Compound, Symmetry, Case, Functional, Remark, Result
TaW8, I4/mmm, "neutral W vacancy (next to 2 Ta and 6 W), 27-atom cell, Ta-rich", optPBE-vdW, doubtful: it includes the strain energy of another functional's geometry, E_form 3.27 eV
Co2Hf3Ge4, C2/m, "(010) surface, 6.0 Å film", HSEsol, doubtful: it includes the strain energy of another functional's geometry, E_surf 1.56 J m⁻²